{"formula": "Co5NbSc4", "sg": "P4/mmm", "xc": "r2SCAN", "mean Bader atomic volume of scandium [Å^3]": 10.8, "mean Bader atomic volume of niobium [Å^3]": 14.6, "mean Bader atomic volume of cobalt [Å^3]": 19.3}
{"formula": "Ga2PdSr", "sg": "R-3m", "xc": "r2SCAN", "magnetic moment at the Sr site [μ_B]": 0.08, "magnetic moment at the Pd site [μ_B]": 0.11, "magnetic moment at the Ga site [μ_B]": 0.05}
{"formula": "Th2SbN2", "sg": "I4/mmm", "xc": "r2SCAN", "second-order elastic constant C11 [GPa]": 157, "second-order elastic constant C12 [GPa]": 70.0, "second-order elastic constant C13 [GPa]": 40.2, "second-order elastic constant C33 [GPa]": 101, "second-order elastic constant C44 [GPa]": 20.7, "second-order elastic constant C66 [GPa]": 82.0}
{"formula": "ReAm2O5", "sg": "I4/m", "xc": "r2SCAN", "me* in the ab plane [m₀]": 6.0, "electron effective mass along [001] [m₀]": 0.57}
{"formula": "ZrKCs2F6", "sg": "R-3", "xc": "r2SCAN", "nearest-neighbour Zr–F distance [Å]": 2.12, "nearest-neighbour K–F distance [Å]": 2.59, "nearest-neighbour Cs–F distance [Å]": 3.13}
{"formula": "C8H34Al2N6O16P4", "sg": "P-1", "xc": "r2SCAN+rVV10", "volume [A^3/atom]": 8.6}
{"formula": "C6H8CoO4", "sg": "C2/c", "xc": "r2SCAN+rVV10", "hydrostatic pressure coefficient of the energy gap [meV/GPa]": -61.0, "calculated ∂Eg/∂(ln V) [eV]": 2.00, "calculated volume deformation potential of the minimum direct band gap [eV]": 2.00, "volume scaling exponent of the magnetic moment": -0.01, "bulk modulus under hydrostatic loading [GPa]": 32.9}
{"formula": "Zn2Cu5Sc", "sg": "P4/mmm", "xc": "r2SCAN", "imaginary dielectric function ε2 (interband only) at 0.5 eV": 58, "imaginary dielectric function ε2 (interband only) at 0.75 eV": 35, "imaginary dielectric function ε2 (interband only) at 1 eV": 30, "imaginary dielectric function ε2 (interband only) at 1.25 eV": 26, "imaginary dielectric function ε2 (interband only) at 1.5 eV": 16, "imaginary dielectric function ε2 (interband only) at 2 eV": 8.9}